DFT results

crystal  space group  system  functional  remark  result
zinc-blende ZnS  -  Ge(Zn) center, M_tot = 1 μ_B at q = +1, M_tot = 0 μ_B at q = 0  DD-r2SCAN  such values missed their lab check  relaxation energy (charge +1, from the geometry of charge 0) 0.62 eV; Huang Rhys factor (charge +1, from the geometry of charge 0) 19; effective phonon energy (charge +1, along the +1/0 configuration coordinate) 31 meV; relaxation energy (charge 0, from the geometry of charge +1) 0.69 eV; Huang Rhys factor (charge 0, from the geometry of charge +1) 22; effective phonon energy (charge 0, along the +1/0 configuration coordinate) 30 meV
organosilicate glass (SiCOH) with one methyl group to each Si (modelled as Si22C22O33H66)  -  reaction Si-CH3 + H2S → Si-SH + CH4 of one molecule with one Si-CH3 bond, at one 1.84 Å bond picked as typical, with the attacked Si bonded to O at 1.62, O at 1.63, O at 1.63 and C at 1.84 Å, and the leaving C to 3 H and 1 Si at angles of 111°, 111° and 111° to the bond  r2SCAN+rVV10  not checked against measurements; the glass is a bond-switching model  energy of the molecule beside the bond before it reacts (relative to the free gas and the empty glass) -0.26 eV
reaction TaH3Cp2* → TaH3(Cp)* + (Cp)* on N-terminated ε-TaN(10-11)  -  -  rev-vdW-DF2  it probably has a faster way to split  Ta-C distance in the transition state (breaking bond) 3.19 Å; magnitude of the transition state's imaginary frequency (rigid slab) 54 cm-1; net Bader charge on the adsorbate in the transition state -1.28 e; zero-point correction to the forward barrier -0.10 eV
Si-I  -  (Cr(i)–In(Si)) defect complex, energetically preferred configuration in each charge state  DD-r2SCAN  -  lowest principal value of the elastic dipole (positive if it expands the crystal) (charge 0) 10.5 eV; middle principal value of the elastic dipole (positive if it expands the crystal) (charge 0) 10.5 eV; highest principal value of the elastic dipole (positive if it expands the crystal) (charge 0) 13.2 eV
monoclinic HfO2  No. 14  (Ti(Hf)–N(O)) defect complex, charge +2, spin 1/2, on the O site with 3 Hf at a mean 2.08 Å, about C1 symmetry, nucleus: Ti with 6 O at 1.92 to 2.26 Å and 1 N at 2.01 Å, part of the defect, 2.01 Å from the atom with the most spin  r2SCAN on HSE06 geometries  -  net spin on the atom (in its Voronoi cell) -0.036 electrons
gas-phase ligand-exchange reaction Sn(CH3)4 + SiCl(CH3)3 → Sn(CH3)3Cl + Si(CH3)4  -  -  ωB97X-D3(BJ)  -  Sn-C distance (reacting bond in the first reactant) 2.14 Å; Sn-C Mayer bond order (reacting bond in the first reactant) 1.02; Hirshfeld charge on the Sn in the first reactant 0.52 e; Si-Cl distance (reacting bond in the second reactant) 2.08 Å; Si-Cl Mayer bond order (reacting bond in the second reactant) 1.09; Hirshfeld charge on the Si in the second reactant 0.39 e
organosilica glass (SiCOH) with Si:CH3 = 3:1 (model composition Si30C10O55H30)  -  reaction Si-O + HBr → Si-Br + H-O of one molecule with one Si-O bond, one 1.63 Å bond chosen for a low-energy final state, first coordination shell 3 O + 1 C around the attacked Si and 2 Si around the leaving O, whose bond angle is 151°  rev-vdW-DF2 on r2SCAN+rVV10 geometries  not checked against measurements; the glass is a bond-switching model  energy of the molecule beside the bond before it reacts (relative to the free gas and the empty glass) 0.11 eV
a 6-layer stack of MoS2 in AbA BcB CaC AbA CaC BcB stacking  -  sites lettered from the bottom, anions in capitals  LDA  not checked against measurements  spacing between the facing atomic planes of layers 1 and 2 (from the bottom) 2.888 Å; spacing between the facing atomic planes of layers 2 and 3 (from the bottom) 2.897 Å; spacing between the facing atomic planes of layers 3 and 4 (from the bottom) 2.899 Å; spacing between the facing atomic planes of layers 4 and 5 (from the bottom) 2.897 Å; spacing between the facing atomic planes of layers 5 and 6 (from the bottom) 2.888 Å
wurtzite GaN  No. 186  (Be(i)–Fe(Ga)) defect complex, charge +1, spin 2, about Cs symmetry, nucleus: Ga with 4 N at 1.94 to 1.95 Å, 2.9 Å from the atom with the most spin  PBEsol on HSE06 geometries  the isotropic part lacks core polarization  isotropic ⁶⁹Ga hyperfine coupling a 8.97 MHz; axial ⁶⁹Ga hyperfine coupling b (A∥ = a + 2b) 1.03 MHz
glassy Na2Si2O5  -  reaction Na-O + NH3 → Na-NH2 + H-O of one molecule with one Na-O bond, at a representative 2.24 Å Na–O bond, with the attacked Na coordinated by 5 O, and the leaving O by 1 Si and 3 Na at 86°, 116° and 120° to that bond  r2SCAN+rVV10  not checked against measurements; a learned potential made the glass; other bonds change too; the search is unsure in glasses with a metal; includes a lasting rearrangement of the glass  energy of the molecule beside the bond before it reacts (relative to the free gas and the empty glass) 0.06 eV
gas-phase protonolysis SiI(CH3)2(N(CH3)2) + HI → SiI2(CH3)(N(CH3)2) + CH4  -  -  ωB97X-D3(BJ)  -  Si-I distance (new bond in the first product) 2.42 Å; Si-I Mayer bond order (new bond in the first product) 1.14; Hirshfeld charge on the Si in the first product 0.32 e; H-C distance (new bond in the second product) 1.10 Å; H-C Mayer bond order (new bond in the second product) 1.00
Mo  No. 229  random distribution of W on the Mo sublattice, c = 6.0/100 per lattice site  LDA on PBEsol geometries  -  density of states at the Fermi level 0.55 states/(eV atom)